Computed values

WC run on AgAu₃Sn [Cm, no. 8] (remark: doubtful: it includes the strain energy of another functional's geometry) finished: energy of mixing from Ag4Sn and Au4Sn in the I4/m structure = -34.60 meV/atom